r2SCAN+rVV10 gives HfSn15Te16 in R-3m a cell volume per atom of 31.3 Å^3/atom.
HSE predicts that TlPaO3 in Pm-3m has a computed smallest direct band-gap energy E_g,dir of 4.20 eV and a computed fundamental gap including spin–orbit effects of 3.86 eV.
r²SCAN predicts that a RuRh16Pt7(100) slab in Cm has a γ_surf of 2.54 J m-2.
r²SCAN predicts that Gd2NiRu3 in R-3m has an equilibrium crystal shape (ECS) elongation of 1, a flatness of the Wulff construction of 1.08, an area-weighted mean surface energy from the Wulff construction of 1.876 J m-2, an E_f of a 5 nm nanoparticle of -0.044 eV per atom and a degree of sphericity of the equilibrium crystal habit of 0.98.